DFT results

crystal  space group  case  experiment  theory  remark  result
Ba3BrCl5  Amm2  -  -  PBEsol  -  ε∞ (isotropic average) 3.463; long-wavelength index of refraction (isotropic average) 1.861
BeZn3O4  P-4m2  -  -  PBEsol  doubtful  ε∞ (isotropic average) 4.499; long-wavelength index of refraction (isotropic average) 2.121
tetragonal Ca3AsClBr2  No. 123  -  -  PBEsol+D3(BJ)  -  ε∞ (isotropic average) 4.992; long-wavelength index of refraction (isotropic average) 2.234; linear birefringence (e-ray index minus o-ray index) 0.054
Mg4STe3  Pmm2  -  -  r2SCAN  -  ε∞ (isotropic average) 4.774; long-wavelength index of refraction (isotropic average) 2.185
diamond (C)  -  (110) plane strained biaxially by -3%  unstrained C (diamond, Fd-3m): electronic permittivity = 5.7, refractive index = 2.42 (visible light)  LDA  -  ε∞ (isotropic average) 5.737; long-wavelength index of refraction (isotropic average) 2.395
rhombohedral K4ZnBiSb  No. 160  -  -  r²SCAN+D3(BJ)  doubtful  ε∞ (isotropic average) 5.008; long-wavelength index of refraction (isotropic average) 2.238
Na8SeS3  Pm-3m  -  -  PBEsol  -  ε∞ (isotropic average) 3.659; average lattice thermal conductivity at 300 K 3.473 W/m·K; average lattice thermal conductivity of the isotopically pure crystal at 300 K 3.491 W/m·K; long-wavelength index of refraction (isotropic average) 1.913; linear birefringence (e-ray index minus o-ray index) 0.000
CsTl2TaO4  Cm  -  -  PBEsol  -  ε∞ (isotropic average) 4.143; long-wavelength index of refraction (isotropic average) 2.035